1. ordered Ba$_{0.5}$Sr$_{0.375}$Ca$_{0.125}$Te in R-3m: r2SCAN+rVV10 (remark: doubtful: it includes the strain energy of another functional's geometry) formation energy -2.04 eV per atom
2. TiNb$_3$CN$_3$ in R3m: r2SCAN+SOC (remark: doubtful: it includes the strain energy of another functional's geometry) formation energy -1.24 eV per atom
3. Ir4Bi3AsS4 in R3: DFT-HSE06 formation energy -0.46 eV per atom
4. La$_2$Cu$_2$Ga in Immm: r2SCAN+SOC (remark: doubtful: it includes the strain energy of another functional's geometry) formation energy -0.35 eV per atom
5. VRh$_2$Ga in P4/mmm: DFT-r2SCAN formation energy -0.58 eV per atom
6. MgAgP in F-43m: DFT-r2SCAN formation energy -0.40 eV per atom
7. BaCdO2 in Pnma: optB88-vdW (remark: doubtful: it includes the strain energy of another functional's geometry) formation energy -2.22 eV per atom
8. HgGeTe in P3m1: r2SCAN+rVV10 formation energy 0.03 eV per atom
9. ordered Si$_{0.75}$Ge$_{0.25}$S in Cm: rVV10 formation energy -0.45 eV per atom
10. LaCu2P2 in I4/mmm: DFT-PBEsol formation energy -0.80 eV per atom
11. AgZnPS3O in P1: DFT-r2SCAN formation energy -0.78 eV per atom
12. YbMgGe in Pnma: DFT-r2SCAN (remark: doubtful) formation energy -0.66 eV per atom
13. Cs2SnCl3Br in I4mm: DFT-PBEsol formation energy -1.63 eV per atom
14. Y$_3$AuZn$_2$ in P4/mmm: r2SCAN-L (remark: doubtful: it includes the strain energy of another functional's geometry) formation energy -0.54 eV per atom
15. Hf6CrSnPb in P-6: DFT-PBEsol formation energy -0.19 eV per atom
16. Zr2N2O in I4/mmm: DFT-PBEsol formation energy -2.19 eV per atom